According to r²SCAN, In12 La4 Pd1 (Im-3m) has a real part ε_1 of the complex permittivity for 633 nm light of -15 and an imaginary part of the relative permittivity at 633 nm of 25.

At the r²SCAN level, Fe1 Mn1 (Pmma) shows a real part ε_1 of the complex permittivity for 633 nm light of 3.6 and an imaginary part of the relative permittivity at 633 nm of 23.